Calculated properties

Crystal  Space group  Case  Theory  Remark  Result
La4OsRhFe2Si8  Cm, no. 8  +0.5% biaxial strain in the (001) plane  PBEsol  -  density of states within about 0.4 eV of the Fermi level 0.543 states/eV per atom; energy relative to the unstrained cell 0.612 meV/atom; mean in-plane stress, positive in tension 1.234 GPa
Mn2PdAl3  P4/mmm, no. 123  spins ferromagnetic  PBEsol  -  density of states within about 0.4 eV of the Fermi level 0.507 states/eV per atom; spin polarisation near the Fermi level -42.13 %; largest spin moment on one atom 2.101 μB
PtPd3Fe4  I4/mmm, no. 139  spins alternating (001) planes  PBEsol+SOC  -  density of states within about 0.4 eV of the Fermi level 0.996 states/eV per atom; largest spin moment on one atom 2.878 μB; largest orbital moment on one atom, in size 0.071 μB; energy relative to the ferromagnetic start 50.64 meV per Fe atom
AlGa3Sn4S4  Pm  at 3 GPa  HSE06  doubtful: the cells may differ in a second way, such as a distortion that only some of them made, so their differences needn't come from the stated change  density of states within about 0.4 eV of the Fermi level 0.216 states/eV per atom